First-principles data

NiSr$_2$Ba in Cmcm; r2SCAN+rVV10; size of the Sr NMR quadrupolar coupling C$_Q$ 14.3 MHz; highest-frequency Sr NQR line 2.39 MHz; V$_{zz}$(Ni) -4.35 ×10²¹ V/m²; Ni-site field-gradient asymmetry parameter 0.34; size of the Ni NMR quadrupolar coupling C$_Q$ 17.0 MHz; highest-frequency Ni NQR line 8.68 MHz
Rb2K2OCl2 in I4/mmm; r2SCAN+rVV10; size of the K NMR quadrupolar coupling C$_Q$ 14.6 MHz; highest-frequency K NQR line 7.34 MHz; V$_{zz}$(O) 1.00 ×10²¹ V/m²; O-site field-gradient asymmetry parameter 0.00; size of the O NMR quadrupolar coupling C$_Q$ 0.616 MHz; highest-frequency O NQR line 0.185 MHz
CuNbTe2 in P21/m; r2SCAN; size of the Nb NMR quadrupolar coupling C$_Q$ 31.8 MHz; highest-frequency Nb NQR line 5.22 MHz
ScRuIn5 in P4/mmm; r2SCAN; size of the Ru NMR quadrupolar coupling C$_Q$ 22.0 MHz; highest-frequency Ru NQR line 6.60 MHz
PtNiMo$_2$ in Pmmn; r2SCAN; size of the Ni NMR quadrupolar coupling C$_Q$ 2.14 MHz; highest-frequency Ni NQR line 1.08 MHz
GaIn$_2$Ca$_4$ in R$\bar{3}$m; r2SCAN; size of the Ga NMR quadrupolar coupling C$_Q$ 2.52 MHz; highest-frequency Ga NQR line 1.26 MHz
GdZnAsO in P4/nmm; r2SCAN; size of the Zn NMR quadrupolar coupling C$_Q$ 2.53 MHz; highest-frequency Zn NQR line 0.759 MHz; V$_{zz}$(As) 1.45 ×10²¹ V/m²; As-site field-gradient asymmetry parameter 0.00; size of the As NMR quadrupolar coupling C$_Q$ 10.9 MHz; highest-frequency As NQR line 5.45 MHz
BaSrCu3 in P3m1; r2SCAN+rVV10; size of the Sr NMR quadrupolar coupling C$_Q$ 22.5 MHz; highest-frequency Sr NQR line 3.75 MHz
C$_5$H$_5$CuIN$_3$O$_2$ in P2$_1$/c; r2SCAN+rVV10; size of the I NMR quadrupolar coupling C$_Q$ 375 MHz; highest-frequency I NQR line 99.6 MHz
IrNiCsBr$_6$ in P312; r2SCAN+U+rVV10; size of the Ni NMR quadrupolar coupling C$_Q$ 2.40 MHz; highest-frequency Ni NQR line 1.20 MHz; V$_{zz}$(Br) 34.4 ×10²¹ V/m²; Br-site field-gradient asymmetry parameter 0.88; size of the Br NMR quadrupolar coupling C$_Q$ 257 MHz; highest-frequency Br NQR line 144 MHz
Zn$_2$Ag$_2$Y in C2/m; r2SCAN; size of the Zn NMR quadrupolar coupling C$_Q$ 7.89 MHz; highest-frequency Zn NQR line 2.37 MHz
Ir$_3$LaGe$_2$ in P6/mmm; r2SCAN; size of the Ge NMR quadrupolar coupling C$_Q$ 34.0 MHz; highest-frequency Ge NQR line 5.67 MHz
gallosilicate sodalite Ga$_3$Na$_4$Si$_3$O$_{12}$Cl; r2SCAN; size of the Ga NMR quadrupolar coupling C$_Q$ 4.63 MHz; highest-frequency Ga NQR line 2.31 MHz; V$_{zz}$(Si) 0.28 ×10²¹ V/m²; Si-site field-gradient asymmetry parameter 0.00; V$_{zz}$(O) 7.72 ×10²¹ V/m²; O-site field-gradient asymmetry parameter 0.44
CuNaSe$_2$ in Pnnm; r2SCAN; size of the Cu NMR quadrupolar coupling C$_Q$ 19.3 MHz; highest-frequency Cu NQR line 9.75 MHz; V$_{zz}$(Se) -31.0 ×10²¹ V/m²; Se-site field-gradient asymmetry parameter 0.35
TiBrCl$_2$ in Amm2; r2SCAN+U+rVV10; size of the Br NMR quadrupolar coupling C$_Q$ 118 MHz; highest-frequency Br NQR line 61.7 MHz
AlBe$_2$Zr$_2$ in P4/mbm; r2SCAN; size of the Be NMR quadrupolar coupling C$_Q$ 0.389 MHz; highest-frequency Be NQR line 0.218 MHz; V$_{zz}$(Al) 0.86 ×10²¹ V/m²; Al-site field-gradient asymmetry parameter 0.00; size of the Al NMR quadrupolar coupling C$_Q$ 3.04 MHz; highest-frequency Al NQR line 0.913 MHz